Formula  Space group  Functional  Remark  E_f [eV atom⁻¹]
MoReTe4  Cm  PBE+D3(BJ)  -  -0.1
ZnIn2SiO6  P-6m2  DFT-PBE  -  -1.6
HfTi3Ge4Si4  C2  DFT-PBEsol  -  -0.6
TaWRh6  P4/mmm  DFT-r2SCAN  -  -0.4
Ba3HfTi2O9  Pmm2  WC  doubtful: it includes the strain energy of another functional's geometry  -3.4
TaSbS5  I4mm  DFT-PBEsol  -  -0.2
TiCoSi  Pnma  DFT-PBE  -  -0.8
Sn2GeSi  Pm  DFT-PBE  -  0.1